Simulation summary

compound  space group  theory  result
calcium magnesium dioxide  R$\bar{3}$m  r²SCAN+rVV10  density 3.51 g/cm³; energy above competing phases 92 meV/atom; cohesive energy 5.49 eV/atom
RaBa2TiS5  I4/mcm  r²SCAN+rVV10  density 4.70 g/cm³; energy above competing phases -17 meV/atom; cohesive energy 5.15 eV/atom
Fe1 Mn1 Pd2  I4/mmm  r2SCAN  density 9.33 g/cm³; energy above competing phases 64 meV/atom; cohesive energy 4.30 eV/atom; states at Fermi level 0.52 per eV per atom
Mn2 Na3 Ni1 P3  P4/nmm  r2SCAN  density 3.42 g/cm³; energy above competing phases 12 meV/atom; cohesive energy 3.37 eV/atom; states at Fermi level 0.21 per eV per atom
MnIr  Pnma  r2SCAN  density 14.95 g/cm³; energy above competing phases 125 meV/atom; cohesive energy 5.52 eV/atom; states at Fermi level 0.45 per eV per atom
KFeSiO4  P63  r²SCAN+U+rVV10  density 2.94 g/cm³; energy above competing phases 5 meV/atom
B7 P1 Ru8  Pmm2  r2SCAN  density 9.06 g/cm³; cohesive energy 6.43 eV/atom; states at Fermi level 0.301 per eV per atom
NaCl-type gadolinium monotelluride  -  r2SCAN  density 7.84 g/cm³; energy above competing phases 40 meV/atom; cohesive energy 4.71 eV/atom; states at Fermi level 0.65 per eV per atom
Cr1 Na1 Te2  P$\bar{3}$m1  r2SCAN  density 5.20 g/cm³; energy above competing phases -48 meV/atom; cohesive energy 3.04 eV/atom
Cr2 Fe1 O8 Rb1  C2/m  r2SCAN  density 3.25 g/cm³; energy above competing phases -29 meV/atom; cohesive energy 4.82 eV/atom
Mn4Ni4Be2P  P4/nmm  r²SCAN+rVV10  density 6.80 g/cm³; energy above competing phases 65 meV/atom; cohesive energy 4.44 eV/atom; states at Fermi level 0.38 per eV per atom
Bi1 Cl6 Cs2 K1  P2$_1$/c  r²SCAN+rVV10  density 3.49 g/cm³; energy above competing phases 7 meV/atom; cohesive energy 3.24 eV/atom